Calculated properties

Q: What does r²SCAN give for polar orthorhombic (Pca21) HfO2 with Co on 3.12% of the cation sites and compensating vacancies on 1.56% of the O sites (stress-free, one quasi-random Hf31CoO63 cell, uniform polarization reversal through the tetragonal structure) (remark: not checked against measurements)?
A: The polarization switching barrier is 67.8 meV per formula unit, the energy of the switched state relative to the initial state, with the dopant sites unchanged is 10.0 meV per formula unit and the P_s = ΔP/2 along the c axis is 48.4 μC cm⁻².